Computed values

At the r2SCAN + SOC level, CsAsO3 (space group P21/c) shows a valence-band spin splitting Δv of 0.00 meV, a valence-band spin-splitting constant of 0.00 eV Å, a conduction-band spin splitting of 0.00 meV and a spin-splitting strength α in the conduction band of 0.00 eV Å.